Calculated properties

formula; symmetry; functional; volume [Å³/atom]
KAgB2O4; Cm; MACE-MPA-0 (machine-learned potential); 16.2